First-principles data

At the r2SCAN level, a neutral native titanium interstitial in rhombohedral Ti<sub>5</sub>Al<sub>2</sub>N<sub>3</sub> [R-3m, No. 166] (simulation box of 40 atoms) shows a maximum atomic displacement in the host lattice of 1.715 angstrom.